Task: estimate the rev-vdW-DF2//r²SCAN+rVV10 result for the ligand transfer F* + SiCl(CH3)3 → Cl* + SiF(CH3)3, which hands Cl to a top Zn atom (originally bonded to 4 F and 1 O) on fluorinated (10-10)-oriented wurtzite ZnO, fluorine areal density 11.9×10¹⁴ cm⁻² (1.34 nm^2 surface supercell) (remark: not checked against measurements; the surface is metastable, as it has a lower form).
Answer: energy of the most stable bound configuration located relative to reactants at infinite separation -1.51 eV and energy of the separated products relative to the most strongly bound state found 0.62 eV